DFT results

formula & space group & system & observed & method & result \\
\hline
ordered CuIn0.5Ga0.5O2 & P-3m1 & - & - & SevenNet-0 (machine-learned potential) & lowest Γ-point phonon frequency excluding acoustic modes (imaginary reported as negative) 33.60 cm^-1 \\
AlInTe3 & P63/mmc & at p = 6 GPa & - & PBE & change in cell volume -10.47 % \\
N2WZr & Pmma & - & - & PET-OMat-S (machine-learned potential) & lowest Γ-point phonon frequency excluding acoustic modes (imaginary reported as negative) 88.08 cm^-1 \\
BaNbO6ScSr & P4/nmm & -3.6% [110] uniaxial strain & - & PBE & average transverse strain 0.861 % \\
AlGa5N6 & R3 & +1% [0001] uniaxial strain & - & GFN1-xTB (tight binding) & V/N 12.9 A^3/atom \\
CGeSi2 & Pm & - & - & PBEsol & theoretical bandgap energy 0.00 eV \\
CdMg2Se3 & P-3m1 & - & - & RPBE & lowest Γ-point phonon frequency excluding acoustic modes (imaginary reported as negative) 53.31 cm^-1 \\
AsLu2O8P & I-4m2 & ε_biax = -1.6% in the (100) plane & - & SevenNet-0+D3(BJ) (machine-learned potential) & strain energy Es 7.327 meV atom⁻¹; average in-plane stress (σxx + σyy)/2 (tensile > 0) -6.335 GPa \\
ordered HfSe0.75S1.25 & Cm & Cm configuration, 50% heteroatomic pairs & - & PBE+D3(BJ) & density 6.781 g/cm^3; mean NN distance 2.567 Å; unit-cell parameter a 12.63 Å; lattice parameter b 7.294 Å; c 5.909 Å; conventional unit cell angle β 90.40 deg \\
O6Pb2SnTi & P4/mmm & P4/mmm configuration, 67% heteroatomic pairs & - & PBEsol & density 8.808 g/cm^3; mean NN distance 2.139 Å \\
Ba2LaO6Ta & R-3 & -0.75% [0001] uniaxial strain & - & PBE & strain energy Es 0.409 meV atom⁻¹; σ (uniaxial, tension positive) -0.946 GPa \\
RuSiV & P-62m & - & - & PBE & V/N 13.7 A^3/atom \\
hexagonal zinc(II) sulfide & - & - & band gap = 3.91 eV (2H, 2 K, gap at Gamma) & PBE & theoretical bandgap energy 2.27 eV \\
MgZn3S2Se2 & P3m1 & +3% uniaxial strain along [1-100] & - & PBEsol & V/N 21.9 A^3/atom \\
ω-tungsten diboride & - & ε_biax = -2.4% in the (10-10) plane & - & LDA & average DOS within approximately ±0.4 eV of the Fermi level 0.242 states/eV per atom; strain energy Es 27.16 meV atom⁻¹; average in-plane stress (σxx + σyy)/2 (tensile > 0) -21.12 GPa \\
fluorite-type SnO2 & Fm-3m & - & SnO2 (P42/mnm): band gap = 3.6 eV (bulk) & LDA & theoretical bandgap energy 0.33 eV \\
ordered Sn0.5Ge0.125Si0.375 & Pmm2 & ε_biax = -2.4% in the (010) plane & - & r2SCAN & unit-cell parameter a 4.140 Å; lattice parameter b 4.341 Å; c 11.81 Å; density 4.941 g/cm^3; mean NN distance 2.538 Å; minimum first-shell coordination distance d_min of Sn 2.562 Å \\
wurtzite cadmium(II) sulfide & - & shear strain of +4.5% between the [11-20] and [0001] directions & unstrained CdS (P63mc): band gap = 2.45 eV (298 K) & HSE06@PBE & theoretical bandgap energy 1.91 eV \\
beta-tin & - & - & - & GFN1-xTB (tight binding) & lowest Γ-point phonon frequency excluding acoustic modes (imaginary reported as negative) -53.93 cm^-1 \\
C & Fd-3m & - & smallest direct gap = 7.3 eV (diamond) & LDA & theoretical direct band gap 5.640 eV \\
Mo4IrPt2Ag & Pmm2 & +0.75% biaxial strain in the (001) plane & - & PBE & average DOS within approximately ±0.2 eV of the Fermi level 0.748 states/eV per atom; strain energy Es 2.713 meV atom⁻¹; average in-plane stress (σxx + σyy)/2 (tensile > 0) 3.725 GPa \\
Co3Cs4F12Mg & Im-3m & - & - & PBE+U & largest on-site spin moment 2.810 μB \\
Hg2Si2Sr & Imm2 & +2.4% biaxial strain in (001), no Poisson relaxation & - & SevenNet-l3i5 (machine-learned potential) & strain energy Es 8.702 meV atom⁻¹; average in-plane stress (σxx + σyy)/2 (tensile > 0) 2.329 GPa \\
Fe7NiPt8 & Cmmm & ε_biax = -1% in the (001) plane & - & EAM (force field) & strain energy Es 2.278 meV atom⁻¹; average in-plane stress (σxx + σyy)/2 (tensile > 0) -2.809 GPa \\